Computed values

Pt2CsGe (R-3m, #166)
functional: PBE
ρ: 8.84 g/cc
energy above the convex hull of competing phases: -1 meV per atom
energy of cohesion: 4.18 eV atom⁻¹
N(EF): 0.47 per eV per atom

wurtzite ZnSe (P63mc, #186)
functional: r²SCAN+rVV10
ρ: 5.34 g/cc
energy above the convex hull of competing phases: -490 meV per atom
energy of cohesion: 3.02 eV atom⁻¹
measured: density = 5.26 g/cm³ (wurtzite, 300 K); ZnSe (F-43m): cohesive energy = 2.58 eV per atom (bulk 3D crystal)

Ge3As2 (C2/m)
functional: r2SCAN
ρ: 4.89 g/cc
energy of cohesion: 3.48 eV atom⁻¹

RbLiMgO2 (I-4m2)
functional: r2SCAN
ρ: 3.45 g/cc
energy above the convex hull of competing phases: 6 meV per atom
energy of cohesion: 4.04 eV atom⁻¹

CeRuC2 (Amm2)
functional: r²SCANh
ρ: 7.62 g/cc

AgMgSrNa (P4/nmm, #129)
functional: PBEsol
ρ: 3.37 g/cc
N(EF): 0.58 per eV per atom

Be2BaSe3 (Cmcm, #63)
functional: r²SCAN+rVV10
ρ: 4.81 g/cc
energy above the convex hull of competing phases: 37 meV per atom
energy of cohesion: 4.41 eV atom⁻¹

CuEu2AsF2 (R3m, #160)
functional: r2SCAN
ρ: 7.06 g/cc
energy above the convex hull of competing phases: 70 meV per atom
energy of cohesion: 4.61 eV atom⁻¹
N(EF): 0.23 per eV per atom

LaCsS2 (R-3m, #166)
functional: r²SCAN+rVV10
ρ: 4.32 g/cc
energy above the convex hull of competing phases: -128 meV per atom
energy of cohesion: 4.98 eV atom⁻¹

Zr4CuS8 (R-3m, #166), nonmagnetic calculation
functional: r2SCAN
ρ: 4.08 g/cc
energy of cohesion: 5.46 eV atom⁻¹
N(EF): 0.327 per eV per atom

NaBaBN2 (Cmcm)
functional: PBE
ρ: 3.74 g/cc
energy above the convex hull of competing phases: 52 meV per atom
energy of cohesion: 4.74 eV atom⁻¹

anosovite-type Ta3N5
functional: r²SCAN+rVV10
ρ: 10.00 g/cc
energy above the convex hull of competing phases: -71 meV per atom
energy of cohesion: 7.44 eV atom⁻¹
measured: density = 9.85 g/cm³